Formula, Case, Theory, Remark, Result
short-circuited RuO2(101)/AlN(0001)/RuO2(101) capacitor with a wurtzite film and O-terminated electrodes, "8 cation planes thick, rutile RuO2 strained to fit the film, single domain, polarized from bottom to top, with one N vacancy in the outermost layer at the bottom interface, one per 50 Å², neutral cell", PBEsol with a finer k-mesh on r²SCAN+rVV10 geometries, not checked against measurements; an electrode reconstructed; the defect may be spread over several sites, "defect formation energy of the vacancy (chemical potential from N2 at 0 K, no correction applied) -1.37 eV"
a shorted capacitor of polar (Pca21) HfO2 (111) between Ru(0001) electrodes, "6 cation planes thick, hcp Ru strained to fit the film, abrupt single-domain model, polarization counted from cubic fluorite, polarized from bottom to top, with one O vacancy just above cation plane 4 from the bottom (by its place in the cubic fluorite), on a site that is threefold in the bulk, one per 45 Å², neutral cell", r²SCAN+rVV10, not checked against measurements; the defect may be spread over several sites; includes a change in the film far from the defect, "defect formation energy of the vacancy (chemical potential from O2 at 0 K, no correction applied) 6.65 eV"
a shorted capacitor of wurtzite AlN (0001) between W(110) electrodes, "8 cation planes thick, bcc W strained to fit the film, abrupt single-domain model, polarized from bottom to top, with one N vacancy in the outermost layer at the top interface, one per 42 Å², neutral cell", r²SCAN+rVV10, not checked against measurements, "defect formation energy of the vacancy (chemical potential from N2 at 0 K, no correction applied) 3.95 eV; ΔN_e (Bader, defect to bottom electrode's own atoms) 0.01; defect-to-top-electrode electron transfer (Bader, electrode atoms only) 0.29"
short-circuited TiN(111)/Al0.67Sc0.33N(0001)/TiN(111) capacitor with a wurtzite film and Ti-terminated electrodes, "8 cation planes thick, ordered alloy with zigzag chains of the rarer cation, rock-salt TiN strained to fit the film, abrupt single-domain model, polarized from bottom to top, with one N vacancy in the outermost layer at the bottom interface, one per 55 Å², neutral cell", r²SCAN+rVV10, not checked against measurements; the electrode is strained by up to 5.6%, "defect formation energy of the vacancy (chemical potential from N2 at 0 K, no correction applied) 3.50 eV; ΔN_e (Bader, defect to bottom electrode's own atoms) 0.15; defect-to-top-electrode electron transfer (Bader, electrode atoms only) -0.01"
shorted MIM capacitor with a wurtzite Al0.67Sc0.33N(0001) dielectric and Pt(111) electrodes, "8 cation planes thick, ordered alloy with zigzag chains of the rarer cation, fcc Pt strained to fit the film, abrupt single-domain model, polarized from bottom to top, with one N vacancy in the outermost layer at the bottom interface, one per 55 Å², neutral cell", spin-polarized r²SCAN+rVV10 on geometries relaxed without spin, not checked against measurements, "defect formation energy of the vacancy (chemical potential from N2 at 0 K, no correction applied) 1.20 eV"